| Crystal | Space group | System | Theory | Result |
|---|---|---|---|---|
| intermetallic PtNi5 | P4/mmm | (110) slab, film 10.9 angstroms in thickness | DFT-r2SCAN | average nearest-neighbor distance 2.415 angstrom; height difference between the highest and lowest nuclei in the film 9.529 angstrom; shortest interatomic distance d_min 2.355 angstrom |
| Sc5BiSe4 (scandium bismuth selenide) | Immm | (100) slab, film 7.8 angstroms in thickness | DFT-r2SCAN | average nearest-neighbor distance 2.670 angstrom; height difference between the highest and lowest nuclei in the film 6.953 angstrom; shortest interatomic distance d_min 2.564 angstrom |
| CrGeO4 | I4_1md | (110) slab, film 6.6 angstroms in thickness | DFT-r2SCAN | average nearest-neighbor distance 1.820 angstrom; height difference between the highest and lowest nuclei in the film 6.280 angstrom; shortest interatomic distance d_min 1.770 angstrom |
| MgZn3SeTe3 | Cm | (010) surface, 4.3 Å film | DFT-HSE06 | average nearest-neighbor distance 2.503 angstrom; height difference between the highest and lowest nuclei in the film 3.062 angstrom; shortest interatomic distance d_min 2.386 angstrom |
| HfNiGe2 | P4/nmm | (100) surface, 3.8 Å film | DFT-PBEsol | average nearest-neighbor distance 2.422 angstrom; height difference between the highest and lowest nuclei in the film 2.945 angstrom; shortest interatomic distance d_min 2.287 angstrom |
| Sc4STe5 | C2/m | (100) surface, 8.4 Å film | DFT-r2SCAN | average nearest-neighbor distance 2.770 angstrom; height difference between the highest and lowest nuclei in the film 5.720 angstrom; shortest interatomic distance d_min 2.564 angstrom |
| alpha-gallium dibromide | - | (001) slab, film 10.0 angstroms in thickness | DFT-r2SCAN | average nearest-neighbor distance 2.449 angstrom; height difference between the highest and lowest nuclei in the film 9.065 angstrom; shortest interatomic distance d_min 2.336 angstrom |
| SrCaCr2O8 (strontium calcium chromium oxide) | I-4m2 | (100) slab, film 3.7 angstroms in thickness | DFT-HSE06 | average nearest-neighbor distance 1.758 angstrom; height difference between the highest and lowest nuclei in the film 2.541 angstrom; shortest interatomic distance d_min 1.601 angstrom |
| Sc6BiSe3 | P21/m | (010) surface, 5.8 Å film | DFT-PBEsol | average nearest-neighbor distance 2.699 angstrom; height difference between the highest and lowest nuclei in the film 5.271 angstrom; shortest interatomic distance d_min 2.551 angstrom |
| Re2SSe2Te | P-1 | ultrathin sheet, 1L nanosheet | HSE06+D3 | average nearest-neighbor distance 2.430 angstrom; geometric thickness (center to center of the outermost atoms) 3.408 angstrom; lattice parameter a 6.593 angstrom; lattice constant b 6.749 angstrom |
| MoInO4 (molybdenum indium oxide) | Cmmm | (010) slab, film 6.8 angstroms in thickness | DFT-r2SCAN | average nearest-neighbor distance 1.988 angstrom; height difference between the highest and lowest nuclei in the film 6.088 angstrom; shortest interatomic distance d_min 1.926 angstrom |
| ordered PbSe0.5Te0.5 | C2/m | (010) slab, film 4.4 angstroms in thickness | DFT-HSE06 | average nearest-neighbor distance 2.879 angstrom; height difference between the highest and lowest nuclei in the film 2.240 angstrom; shortest interatomic distance d_min 2.827 angstrom |
| CuSbS2 | C2/c | (001) surface, 10.6 Å film | DFT-PBEsol | average nearest-neighbor distance 2.304 angstrom; height difference between the highest and lowest nuclei in the film 8.578 angstrom; shortest interatomic distance d_min 2.192 angstrom |
| 2H-tungsten ditelluride | - | ultrathin sheet, 1L nanosheet | r²SCAN+rVV10 | average nearest-neighbor distance 2.725 angstrom; geometric thickness (center to center of the outermost atoms) 3.600 angstrom; lattice parameter a 3.544 angstrom |
| intermetallic Y2ScZn | P4mm | (110) slab, film 4.8 angstroms in thickness | DFT-r2SCAN | average nearest-neighbor distance 2.909 angstrom; height difference between the highest and lowest nuclei in the film 2.428 angstrom; shortest interatomic distance d_min 2.718 angstrom |
| HfPt2Cu | I4/mmm | (100) surface, 4.0 Å film | DFT-r2SCAN | average nearest-neighbor distance 2.708 angstrom; height difference between the highest and lowest nuclei in the film 2.065 angstrom; shortest interatomic distance d_min 2.707 angstrom |
| intermetallic Hf2MoZn2 | Cmmm | (100) slab, film 5.4 angstroms in thickness | DFT-r2SCAN | average nearest-neighbor distance 2.595 angstrom; height difference between the highest and lowest nuclei in the film 4.168 angstrom; shortest interatomic distance d_min 2.271 angstrom |
| VPd | P4/mmm | (110) surface, 5.6 Å film | DFT-PBEsol | average nearest-neighbor distance 2.564 angstrom; height difference between the highest and lowest nuclei in the film 3.744 angstrom; shortest interatomic distance d_min 2.509 angstrom |
| YZr3C2S2 | P3m1 | (11-20) slab, film 5.2 angstroms in thickness | DFT-r2SCAN | average nearest-neighbor distance 2.341 angstrom; height difference between the highest and lowest nuclei in the film 3.966 angstrom; shortest interatomic distance d_min 2.151 angstrom |
| intermetallic Ni2AuIn4 | R-3m | (10-11) slab, film 7.2 angstroms in thickness | DFT-r2SCAN | average nearest-neighbor distance 2.604 angstrom; height difference between the highest and lowest nuclei in the film 5.729 angstrom; shortest interatomic distance d_min 2.570 angstrom |
| CaLaCo4As4 (calcium lanthanum cobalt arsenide) | P4/mmm | (101) slab, film 3.7 angstroms in thickness | DFT-PBEsol | average nearest-neighbor distance 2.373 angstrom; height difference between the highest and lowest nuclei in the film 3.862 angstrom; shortest interatomic distance d_min 2.247 angstrom |
| Zr2TaRh | P4/mmm | (110) surface, 4.6 Å film | DFT-r2SCAN | average nearest-neighbor distance 2.685 angstrom; height difference between the highest and lowest nuclei in the film 2.533 angstrom; shortest interatomic distance d_min 2.662 angstrom |
| Ru2IrSi3 (ruthenium iridium silicide) | P4/mmm | (110) slab, film 6.3 angstroms in thickness | DFT-r2SCAN | average nearest-neighbor distance 2.469 angstrom; height difference between the highest and lowest nuclei in the film 4.329 angstrom; shortest interatomic distance d_min 2.389 angstrom |
| BaAuO2 (barium gold oxide) | C2/m | (110) slab, film 8.8 angstroms in thickness | DFT-r2SCAN | average nearest-neighbor distance 2.157 angstrom; height difference between the highest and lowest nuclei in the film 7.832 angstrom; shortest interatomic distance d_min 1.931 angstrom |
| SrReF6 | Fm-3m | (001) surface, 13.0 Å film | DFT-HSE06 | average nearest-neighbor distance 2.002 angstrom; height difference between the highest and lowest nuclei in the film 12.60 angstrom; shortest interatomic distance d_min 1.891 angstrom |
| YNi2Ge (yttrium nickel germanide) | P6_3/mmc | (10-10) slab, film 10.5 angstroms in thickness | DFT-r2SCAN | average nearest-neighbor distance 2.460 angstrom; height difference between the highest and lowest nuclei in the film 8.914 angstrom; shortest interatomic distance d_min 2.362 angstrom |
| intermetallic Ca4Ir | I4_1/amd | (001) slab, film 8.1 angstroms in thickness | DFT-r2SCAN | average nearest-neighbor distance 2.753 angstrom; height difference between the highest and lowest nuclei in the film 6.970 angstrom; shortest interatomic distance d_min 2.636 angstrom |
| intermetallic Co3PtNi2 | C2/m | (100) slab, film 11.4 angstroms in thickness | DFT-r2SCAN | average nearest-neighbor distance 2.420 angstrom; height difference between the highest and lowest nuclei in the film 10.06 angstrom; shortest interatomic distance d_min 2.321 angstrom |
| YMnGe (yttrium manganese germanide) | P4/nmm | (101) slab, film 10.3 angstroms in thickness | DFT-PBEsol | average nearest-neighbor distance 2.529 angstrom; height difference between the highest and lowest nuclei in the film 9.795 angstrom; shortest interatomic distance d_min 2.332 angstrom |
| MgCd3SSe3 | Cm | (010) slab, film 6.4 angstroms in thickness | DFT-HSE06 | average nearest-neighbor distance 2.527 angstrom; height difference between the highest and lowest nuclei in the film 4.675 angstrom; shortest interatomic distance d_min 2.375 angstrom |
| Sn2NiF6 (tin nickel fluoride) | P-3 | (10-10) slab, film 20.3 angstroms in thickness | DFT-HSE06 | average nearest-neighbor distance 2.050 angstrom; height difference between the highest and lowest nuclei in the film 18.60 angstrom; shortest interatomic distance d_min 1.926 angstrom |
| intermetallic Ti2CoGa | P4/mmm | (110) slab, film 7.8 angstroms in thickness | DFT-r2SCAN | average nearest-neighbor distance 2.520 angstrom; height difference between the highest and lowest nuclei in the film 6.016 angstrom; shortest interatomic distance d_min 2.450 angstrom |